Simulation summary

## m-zirconia, complex formed by Ge substituting for Zr and Ca substituting for Zr, charge -2, atom: Ge with 6 O at 1.82 to 2.08 Å, part of the defect
HSE06 ΔSCF on r²SCAN geometries results
remark: such values missed their lab check
Ge 2p XPS chemical shift vs. Ge on the Zr site (q = 0): -0.46 eV

## A-type lanthanum oxide, complex formed by Ge substituting for La and Ge substituting for La, charge 0, atom: Ge with 3 O at 1.91 to 2.07 Å, part of the defect
PBEsol ΔSCF on r²SCAN geometries results
remark: such values missed their lab check
Ge 2p XPS chemical shift vs. Ge on the La site (q = +1): -1.17 eV

## pseudomorphic Si0.5Ge0.5 on Si(001), Ge atom (bonded to 3 Si at 2.40 to 2.69 Å and 1 Ge at 2.45 Å; 3.5 Å from the defect's centre; 4.7 Å into the Si0.5Ge0.5 from the interface) at a Ge vacancy (charge -2; 2.1 Å into the Si0.5Ge0.5 from the interface) in a stack
HSE06 ΔSCF results
remark: atoms' shifts narrowly missed their lab check; one small model of the interface
Ge 2p binding energy shift with respect to the same atom without the defect: -0.88 eV

## diamond-cubic germanium (Fd-3m), complex formed by substitutional In and substitutional C, at the measured lattice, charge -1, atom: Ge with 1 C at 2.05 Å and 3 Ge at 2.48 to 2.51 Å, 2.1 Å from the defect
HSE06 ΔSCF on r²SCAN geometries results
remark: such values missed their lab check; one k-point can split like atoms by about 0.3 eV
change in germanium 2p binding energy from its perfect-crystal value: 0.12 eV